Simulation summary

tin incorporated at one Si lattice site 0.5 Å beneath the Si-terminated (112) surface of WSi2 (tetragonal) / rev-vdW-DF2 / Δz of Sn from the topmost clean-surface atoms (positive outward): 0.02 angstrom / off-center displacement of Sn: 0.54 angstrom / nearest Sn–Si separation: 2.82 angstrom / nearest Sn–W separation: 2.89 angstrom / Sn Bader charge: 0.15 e / largest shift in a host atom's position: 0.29 angstrom
one tin atom incorporated on the rhodium sublattice of RhAl at 4.3 Å below the Al/Rh-terminated (110) face / rev-vdW-DF2 / Δz of Sn from the topmost clean-surface atoms (positive outward): -4.20 angstrom / off-center displacement of Sn: 0.13 angstrom / nearest Sn–Al separation: 2.72 angstrom / nearest Sn–Rh separation: 2.84 angstrom / Sn Bader charge: -0.46 e / largest shift in a host atom's position: 0.27 angstrom
Sn-substituted NbSi2(10-12) (Si-terminated, one Si → Sn, site depth 1.9 Å) / rev-vdW-DF2 / Δz of Sn from the topmost clean-surface atoms (positive outward): -1.80 angstrom / off-center displacement of Sn: 0.10 angstrom / nearest Sn–Si separation: 2.66 angstrom / nearest Sn–Nb separation: 2.68 angstrom / Sn Bader charge: -0.17 e / largest shift in a host atom's position: 0.41 angstrom
Sn in place of one Pd atom in the top plane of the Pd(111) surface / rev-vdW-DF2 / Δz of Sn from the topmost clean-surface atoms (positive outward): 0.07 angstrom / off-center displacement of Sn: 0.07 angstrom / nearest Sn–Pd separation: 2.77 angstrom / Sn Bader charge: 0.76 e / largest shift in a host atom's position: 0.04 angstrom
Sn in place of one Mo atom in the top plane of the Mo(110) surface / rev-vdW-DF2 / Δz of Sn from the topmost clean-surface atoms (positive outward): 0.56 angstrom / off-center displacement of Sn: 0.56 angstrom / nearest Sn–Mo separation: 2.88 angstrom / Sn Bader charge: -0.23 e / largest shift in a host atom's position: 0.11 angstrom
Sn_Al in the topmost plane of θ-CuAl2(001) (Al termination) / rev-vdW-DF2 / Δz of Sn from the topmost clean-surface atoms (positive outward): 0.71 angstrom / off-center displacement of Sn: 0.78 angstrom / nearest Sn–Cu separation: 2.76 angstrom / nearest Sn–Al separation: 2.94 angstrom / Sn Bader charge: -0.04 e / largest shift in a host atom's position: 0.14 angstrom
Sn in place of one W atom 4.6 Å below the W(100) surface / rev-vdW-DF2 / Δz of Sn from the topmost clean-surface atoms (positive outward): -4.63 angstrom / off-center displacement of Sn: 0.02 angstrom / nearest Sn–W separation: 2.80 angstrom / Sn Bader charge: -0.01 e / largest shift in a host atom's position: 0.09 angstrom
substitutional Sn at a top-layer Al site of the Al-terminated Al3Ta(110) surface / rev-vdW-DF2 / Δz of Sn from the topmost clean-surface atoms (positive outward): 0.39 angstrom / off-center displacement of Sn: 0.39 angstrom / nearest Sn–Al separation: 2.79 angstrom / nearest Sn–Ta separation: 3.06 angstrom / Sn Bader charge: -0.75 e / largest shift in a host atom's position: 0.08 angstrom
Sn-doped stepped Ir(211) (one dopant atom on the Ir site 4.6 Å below the surface) / rev-vdW-DF2 / Δz of Sn from the topmost clean-surface atoms (positive outward): -4.57 angstrom / off-center displacement of Sn: 0.03 angstrom / nearest Sn–Ir separation: 2.76 angstrom / Sn Bader charge: 1.04 e / largest shift in a host atom's position: 0.08 angstrom